DFT results

When silicon at the aluminum position (site 2 of 2) in MgAl4O7 in #15 (1 in 16) is calculated with HSE06, the computed widest gap near the Fermi level is 5.804 eV and the computed gap between filled and empty levels is 0.000 eV. We ran HSE06 on nitrogen at the oxygen position (site 4 of 5) in ScAlTiO5 in #36 (1 in 30) and found that its computed widest gap near the Fermi level is 2.285 eV, its computed gap between filled and empty levels is 2.285 eV, its net spin moment of the cell is 1 μB and its largest spin moment on one atom is 0.673 μB. When cobalt at the zinc position in zinc metasilicate in #72 (1 in 8) is calculated with HSE06, the computed widest gap near the Fermi level is 4.421 eV, the computed gap between filled and empty levels is 4.421 eV, the net spin moment of the cell is 3 μB and the largest spin moment on one atom is 2.616 μB. We ran HSE06 on a neutral fluorine interstitial defect in CdZn5SeTe5 in #156 (36-atom cell) and found that its computed widest gap near the Fermi level is 2.136 eV and its computed gap between filled and empty levels is 0.000 eV. When palladium at the cadmium position in Cd2GeAs4 in #62 (1 in 8) is calculated with r2SCANh (remark: doubtful), the computed widest gap near the Fermi level is 0.415 eV and the computed gap between filled and empty levels is 0.415 eV. When Rb3KCu2P2 in #6 is calculated with HSE06, the computed widest gap near the Fermi level is 1.869 eV and the computed gap between filled and empty levels is 1.869 eV. When a neutral mercury-on-sulfur antisite (next to 1 Cd and 3 Hg) in CdHg2S3 in #8 (30-atom cell) is calculated with PBEsol, the computed widest gap near the Fermi level is 0.534 eV. We ran HSE06 on a neutral vacancy on the tin sublattice in HfSn2GeO8 in #65 (24-atom cell) and found that its computed widest gap near the Fermi level is 1.189 eV, its computed gap between filled and empty levels is 0.714 eV, its net spin moment of the cell is 4 μB and its largest spin moment on one atom is 0.956 μB.